* Ta3Se4S2, sheet: PBEsol mean distance to the nearest neighbour 2.510 Å, height between the outermost atoms 3.350 Å, lattice constant a 5.891 Å, lattice constant b 10.20 Å, mean distance from S to its 3 nearest neighbours 2.452 Å, mean distance from Se to its 3 nearest neighbours 2.589 Å
* trigonal ordered In<sub>0.5</sub>Ga<sub>0.5</sub>S (space group P-3m1), freestanding sheet, 3 layers: PBE+D3(BJ) mean distance to the nearest neighbour 2.446 Å, height between the outermost atoms 20.81 Å, mean spacing of the layers 7.934 Å
* tetragonal VFe<sub>2</sub>Co (1 1 0) (space group P4/mmm), 4.0 Å film: PBEsol (remark: doubtful) mean distance to the nearest neighbour 2.312 Å, distance between the film's outermost nuclei 2.010 Å, shortest distance between two atoms 2.297 Å
* orthorhombic ordered Ta<sub>0.5</sub>Nb<sub>0.5</sub> (0 1 0) (space group Cmmm), 11.6 Å film: PBEsol mean distance to the nearest neighbour 2.775 Å, distance between the film's outermost nuclei 9.121 Å, shortest distance between two atoms 2.756 Å
* rhombohedral BiSbTe<sub>3</sub> (space group R3m), freestanding sheet, 2 layers: PBE+D3(BJ) mean distance to the nearest neighbour 3.057 Å, height between the outermost atoms 17.57 Å, mean spacing of the layers 10.09 Å
* NiCu2 (space group Immm), (010) surface, 7.2 Å film: PBE mean distance to the nearest neighbour 2.488 Å, distance between the film's outermost nuclei 5.330 Å, shortest distance between two atoms 2.487 Å
* Al<sub>6</sub>C<sub>3</sub>SeS<sub>2</sub>, (10-10) slab, about 10 Å thick ({11-20} on the underlying hexagonal axes), with Sc for the outermost Al: PBEsol mean distance to the nearest neighbour 2.036 Å, height between the outermost atoms 9.507 Å, distance from a replaced site to the nearest atom of the rest of the film 1.948 Å
* In2AlSb3 (space group P3m1), (11-20) surface, 9.1 Å film: PBEsol mean distance to the nearest neighbour 2.732 Å, distance between the film's outermost nuclei 7.625 Å, shortest distance between two atoms 2.646 Å